First-principles data

GGA-PBE predicts that Co$_3$Ti$_3$SiGe$_2$ (P$\bar{6}$) has a ρ$_{calc}$ of 6.726 g cm⁻³, a mean NN distance of 2.424 Å, a unit cell dimension a of 6.114 Å, a unit-cell edge length c of 3.765 Å, an average bond length from Ge to its 9 closest atoms of 2.524 Å and an average bond length from Si to its 9 closest atoms of 2.496 Å. GGA-PBEsol gives In$_4$P$_3$N (P$\bar{4}$3m) a ρ$_{calc}$ of 5.204 g cm⁻³, a mean NN distance of 2.346 Å, a unit cell dimension a of 5.653 Å, an average bond length from P to its 4 closest atoms of 2.525 Å and an average bond length from N to its 4 closest atoms of 2.239 Å. GGA-PBEsol gives Sn2Ge2Hf3SiO16 (Pmm2) a ρ$_{calc}$ of 7.495 g cm⁻³, a mean NN distance of 1.920 Å, a unit cell dimension a of 6.549 Å, a cell length b of 6.593 Å, a unit-cell edge length c of 6.168 Å and an average bond length from Si to its 6 closest atoms of 1.863 Å. PBE+D3(BJ) predicts that NaLiH$_8$N$_6$C$_6$O$_8$ (P1) has a ρ$_{calc}$ of 1.878 g cm⁻³, a mean NN distance of 1.215 Å, a unit cell dimension a of 3.481 Å, a cell length b of 9.088 Å, a unit-cell edge length c of 9.088 Å and an average bond length from Na to its 11 closest atoms of 2.604 Å. LDA gives InAlGaScO$_6$ (R3) a ρ$_{calc}$ of 5.797 g cm⁻³, a mean NN distance of 1.929 Å, a unit cell dimension a of 5.113 Å, a unit-cell edge length c of 13.38 Å, an average bond length from Al to its 6 closest atoms of 1.920 Å and an average bond length from In to its 6 closest atoms of 2.161 Å. GGA-PBE predicts that Sn$_2$CdMgO$_6$ (Cm) has a ρ$_{calc}$ of 5.713 g cm⁻³, a mean NN distance of 2.054 Å, a unit cell dimension a of 11.82 Å, a cell length b of 3.271 Å, a unit-cell edge length c of 7.412 Å and a β angle of the conventional unit cell of 107.5 degrees. GGA-PBE predicts that Cd$_8$TeSe$_7$ (P3m1) has a ρ$_{calc}$ of 5.372 g cm⁻³, a mean NN distance of 2.694 Å, a unit cell dimension a of 8.839 Å, a unit-cell edge length c of 7.216 Å, an average bond length from Te to its 4 closest atoms of 2.826 Å and an average bond length from Se to its 4 closest atoms of 2.690 Å. GGA-PBE gives CuAu-ordered GaAlAs$_2$ (P$\bar{4}$m2) a ρ$_{calc}$ of 4.328 g cm⁻³, a mean NN distance of 2.483 Å, an average bond length from Al to its 4 closest atoms of 2.480 Å and an average bond length from Ga to its 4 closest atoms of 2.491 Å.